Calculated properties

AlGa₂N₂P in P3m1, V_N⁰ (next to 3 Al and 1 Ga), 24-atom cell by HSE06 → near-Fermi-level density of states (DOS, window half-width ≈ 0.4 eV) 0.136 states/eV per atom
Sc6Te2Se in C2/m, neutral Se interstitial, 27-atom cell by PBEsol → near-Fermi-level density of states (DOS, window half-width ≈ 0.4 eV) 0.793 states/eV per atom
iron(III) oxide in R3̄c by r2SCAN (remark: doubtful) → near-Fermi-level density of states (DOS, window half-width ≈ 0.4 eV) 0.283 states/eV per atom, spin polarization P close to the Fermi level -97.42 %
τ-manganese aluminum, Ag_Mn, 1 in 16 by PBEsol → near-Fermi-level density of states (DOS, window half-width ≈ 0.4 eV) 0.593 states/eV per atom, spin polarization P close to the Fermi level -40.47 %, highest spin magnetic moment among all atomic sites 2.347 Bohr magnetons